With r2SCAN+rVV10, we obtain for Ti3N2O3 in Cmcm a calculated band gap of 1.91 eV.
With r²SCAN, we obtain for HfZrN in #6 a lattice constant a of 5.385 Å, a lattice constant b of 3.269 Å, a lattice constant c of 10.70 Å, a density of 10.00 g/cm³, a mean distance to the nearest neighbour of 2.237 Å and a β of the conventional cell of 90.64 °.